Simulation summary

formula & space group & system & functional & remark & result \\
\hline
dissociative (e,2e) reaction of gas-phase RuH$_{2}$F leading to neutral RuH$_{2}$ and the F⁺ ion & - & - & r2SCAN-D4//ωB97X-D3(BJ) & not checked against measurements; a species has a lower, rearranged form & thermochemical threshold energy at 0 K 21.88 eV \\
Cl at the Σ13 (320)[001] symmetric tilt grain boundary in fcc Cu & - & one solute atom per 0.69 nm² & r2SCAN meta-GGA & not checked against measurements & free-surface segregation energy from a substitutional site in bulk Cu (negative if bound) (solute left where the cleavage finds it) -3.64 eV \\
As dangling bond with mixed Al/Ga/In back bonds (one of each) near the As-terminated In$_{0.5}$Ga$_{0.5}$As(001)/Al$_2$O$_3$ interface & - & 1.0 Å into the In0.5Ga0.5As from interface 2, the lower As-terminated (001) face of In0.5Ga0.5As against Al2O3, total charge 0, reaction: As-H + HF → As-F + H2 & r2SCAN meta-GGA & one path at one site in one model; an end point may not be fully relaxed; more than one step, with one saddle converged; not checked against measurements & energy of the transition state relative to the neutral passivated site alone and HF in the gas 0.86 eV \\
wurtzite AlN containing 25 at.% scandium relative to total cations & - & (0001) epitaxial film, -2% biaxial strain, alloy modeled by one Al$_{36}$Sc$_{12}$N$_{48}$ SQS & DFT-LDA & not checked against measurements & static permittivity perpendicular to c (at fixed strain) 9.21; static permittivity along c (at fixed strain) 11.43 \\
bare (0001)-oriented ruthenium surface & - & N atom (bonded to H and 2 C, and to Ru of the surface) of intact adsorbed imidazole, θ = 0.99 nm⁻² & r2SCAN ΔSCF on r2SCAN+rVV10 geometries & not checked against measurements & core-level N 1s binding-energy shift (relative to N bonded to H and 2 C in gaseous imidazole, after adding the adsorbate-free surface's work function) -1.51 eV; initial-state part of the N 1s shift (relative to N bonded to H and 2 C in gaseous imidazole, after adding the adsorbate-free surface's work function) 1.67 eV; final-state (screening) part of the N 1s shift (relative to N bonded to H and 2 C in gaseous imidazole, after adding the adsorbate-free surface's work function) -3.18 eV \\
gas-phase reaction Al(CH3O)I2 → AlHI2 + HCHO & - & - & transition-state theory on PBE0-D3(BJ) with Lindemann falloff & the same calculation in ωB97M-V missed its lab check on main-group rates; the saddle lies below the separated products & log10 of the rate constant in s⁻¹ (300 °C, in 100 Pa of N2) -3.9 \\
c-indium oxide & - & point defect As$_{In}$, charge +2, on the In site with 6 O at 2.18 Å, atom: O with 1 As at 1.88 Å and 3 In at 2.25 to 2.35 Å, 1.9 Å from the defect & PBEsol ΔSCF on r2SCAN geometries & such values missed their lab check & core-level O 1s binding-energy shift (relative to the perfect crystal) 1.17 eV \\
monoclinic (P21/c) HfO2 with Sc on 6.25% of the cation sites and W on 3.12% of the cation sites & - & stress-free, one quasi-random Hf29Sc2WO64 cell & r2SCAN meta-GGA & not checked against measurements & mean optical permittivity 4.62 \\
BHOH adsorbed on Mo(321) & - & - & RPBE//rev-vdW-DF2 & the same calculation in rev-vdW-DF2 missed its lab check & formation energy (against BH3(g), H2O(g) and H2(g)) -2.55 eV \\
one Ta atom filling a single W vacancy 1.2 Å beneath the Si-terminated (112) facet of tetragonal-phase WSi$_{2}$ & - & - & rev-vdW-DF2 & - & height of Ta above the clean surface's top atoms -1.10 Å; displacement of Ta from the lattice site 0.12 Å; distance from Ta to the nearest Si 2.57 Å; Bader charge of Ta 0.79 e; largest displacement of a host atom 0.17 Å \\
pristine TiN(100) & - & C atom (in C3H8N; bonded to 3 H and N) of the adsorbed product of the step Hf(NEtMe)4 → Hf(NEtMe)3* + NEtMe*, θ = 0.86 nm⁻² & PBEsol ΔSCF on r2SCAN+rVV10 geometries & not checked against measurements; the product may have lower forms; the hole is probably overscreened in this small cell & core-level C 1s binding-energy shift (relative to C bonded to 3 H and N in gaseous Hf(NEtMe)4, after adding the adsorbate-free surface's work function) -1.72 eV \\
SiCl$_{2}$F$_{2}$/RhSi(011) (MnP-type, Si-terminated, axes b < a < c) & - & - & detailed balance with unit sticking on r2SCAN+rVV10//rev-vdW-DF2 & the same calculation in rev-vdW-DF2 missed its lab check on binding energies & log10 of the desorption rate constant in s⁻¹ (200 °C) 11.9; log10 of the desorption rate constant in s⁻¹ (300 °C) 12.5; log10 of the desorption rate constant in s⁻¹ (400 °C) 12.9 \\
W (110), bare & - & HfCl4 adsorbed on a full inhibitor layer of benzaldehyde (bound by benzaldehyde → C7H5O* + ½ H2; 2.0 per nm²), simulation cell cross-section 1.48 nm² & r2SCAN+rVV10 & not checked against measurements; the inhibitors move aside, over an unknown barrier & molecular adsorption energy (negative if bound) -1.62 eV \\
an O vacancy near the interface of amorphous Al2O3 on amorphous InGaZnO4 & - & 5.1 Å into the amorphous Al2O3 from interface 2 & HISS & one site in one model; one charge is only metastable; includes a wider rearrangement of the stack; a lower structure may be missing; the same calculation in HSE06 missed its lab check & transition level above valence band of amorphous InGaZnO4 (+2/+1) 5.53 eV; transition level above valence band of amorphous InGaZnO4 (+2/0) 4.66 eV \\
MeOH adsorbed on a free monolayer of WS2 & - & molecular adsorption, coverage 0.72 nm⁻² & r2SCAN+rVV10 & - & deformation energy of the surface 0.00 eV; deformation energy of the adsorbate 0.00 eV; interaction energy of the deformed adsorbate and surface -0.23 eV; nonlocal dispersion term of the adsorption energy -0.14 eV; zero-point energy change on adsorption 0.02 eV; highest harmonic wavenumber of the adsorbate 3807 cm-1 \\
β-Si$_{3}$N$_{4}$ (0001) facet functionalized with NH$_{2}$ at 6.0/nm² and NH at 6.0/nm² & - & N atom (in BCl2H5HfN3; bonded to 2 H, B and Hf) of the adsorbed product of the step Hf-N-H* + BCl3 → Hf-N-BCl2* + HCl (earlier: HfCl4 binds at N-H and loses Cl as HCl, then NH3 replaces the grafted group's Cl with NH2, releasing HCl (three times)), θ = 0.67 nm⁻² & HSE06 ΔSCF on r2SCAN+rVV10 geometries & not checked against measurements; the product may have lower forms & core-level N 1s binding-energy shift (relative to N bonded to 3 H in gaseous NH3) -3.04 eV \\
amorphous TiO2 with 4.1 OH per nm² & - & reaction O-H* + HfI4 → O-HfI3* + HI, 1.46 nm² cell, gas at 10 Pa & transition-state theory on rev-vdW-DF2//r2SCAN+rVV10 & not checked against measurements; one patch of a glass that a learned potential made & Arrhenius activation energy of desorption of the gaseous product (250 °C) 0.33 eV; log10 of the rate constant of desorption of the gaseous product in s⁻¹ (250 °C) 12.1 \\
ZnO(10-10) (wurtzite, P6_3mc, bare surface) & - & reaction ZnCl2* + PEt3(g) → ZnCl2(PEt3)* at a top Zn atom (originally bonded to 3 O), 1.34 nm^2 surface supercell & HSE06-D3(BJ)//r2SCAN+rVV10 & not checked against measurements; a state may be metastable & reaction energy of the ligand's uptake -1.79 eV \\
N(CH$_{3}$)$_{3}$ adlayer on Al-terminated NiAl(100) & - & cell cross-section 1.0 nm^2 & optB88-vdW//rev-vdW-DF2 & not checked against measurements & mean adsorption energy per adsorbate (negative if bound) (1.0 per nm²) -1.25 eV; mean adsorption energy per adsorbate (negative if bound) (2.0 per nm²) -1.12 eV; mean adsorption energy per adsorbate (negative if bound) (3.0 per nm²) -1.01 eV \\
wurtzite gallium nitride & #186 & point defect B$_{Ga}$, charge +1, spin 1/2, about C3v symmetry, nucleus: N with 3 Ga at 1.93 Å, with the most spin & PBEsol on HSE06 geometries & - & isotropic ¹⁴N hyperfine coupling a 19.5 MHz; axial ¹⁴N hyperfine coupling b (A∥ = a + 2b) 27.5 MHz; quadrupole coupling eQVzz/h of ¹⁴N 2.78 MHz; net spin on the atom (in its Voronoi cell) 0.600 electrons \\
H_i defect in amorphous In-Ga-Zn oxide, cation ratio In:Ga:Zn = 1:3:6 & - & - & r2SCAN meta-GGA & a learned potential made the glass; not checked against measurements; the RPA puts such levels lower in energy; some of its traps are shallow in r2SCAN, and may ionise in a larger cell & standard deviation over sites of the transition level (+1/-1) 0.19 eV; standard deviation over sites of the transition level (+1/-1, after any downhill hop at each charge) 0.19 eV \\
Si DB backed by three Si atoms near the Si(001)/Si$_{2}$N$_{2}$O interface & - & 1.0 Å into the Si from interface 2, total charge -1, reaction: Si-H + H in a bond of the channel → bare Si + H2 & r2SCAN meta-GGA & one path at one site in one model; the bonds that change differ from those named; the products have a lower arrangement; the same calculation in HSE06 missed its lab check & reverse barrier 0.74 eV; reaction energy (final less initial state) 1.21 eV \\
methylated amorphous SiO$_{2}$ as a model for SiOCH, with 2.8 Si–CH$_{3}$ nm⁻² and 1.4 OH nm⁻² & - & reaction O-H* + HfCpCl3 → O-HfCl3* + CpH (HfCpCl3 = trichloro(cyclopentadienyl)hafnium), simulation cell cross-section 1.45 nm² & r2SCAN+rVV10 & this method missed its lab check on barriers; one patch of a glass that a learned potential made; the slab may have a lower form & activation barrier (from the adsorbed state) 1.20 eV; transition-state energy (relative to the separated reactants) 0.41 eV \\
θ-Al2O3 & C2/m & vacancy of Al, charge 0, spin 3/2, on the Al site with 4 O at a mean 1.77 Å, about C2 symmetry, nucleus: O with 4 Al at 1.81 to 2.03 Å, 2.63 Å from the atom with the most spin, mean of 4 alike & HSE06 hybrid DFT & the ground state is unsure & principal ¹⁷O hyperfine value (smallest in size) -0.34 MHz; principal ¹⁷O hyperfine value (middle in size) -0.36 MHz; principal ¹⁷O hyperfine value (largest in size) -5.78 MHz; core-polarization part of the isotropic ¹⁷O hyperfine coupling 1.37 MHz \\